Computed values

Crystal & Space group & System & Functional & D(E) averaged from about 0.2 eV below to about 0.2 eV above E_F [states/eV per atom] \\
\hline
Ag2GaS3 & Cc & (010) surface, 6.0 Å film & LDA & 0.874 \\